Simulation summary

| crystal | system | functional | remark | binding energy (positive if bound) relative to a free H atom (charge 0 before and after) [eV] | binding energy (positive if bound) relative to a free H atom (Fermi level at the VBM of Si) [eV] | binding energy (positive if bound) relative to a free H atom (Fermi level at mid-gap of Si) [eV] | binding energy (positive if bound) relative to a free H atom (Fermi level at the CBM of Si) [eV] |
|---|---|---|---|---|---|---|---|
| Si dangling bond (backed by three Si) with added H near the interface of nitrided SiO2 on Si(001) | 1.4 Å into the Si from interface 1 | DFT-r2SCAN | one site in one model; a lower structure may be missing; the same calculation in HSE06 missed its lab check | 3.48 | 3.48 | 3.48 | 3.28 |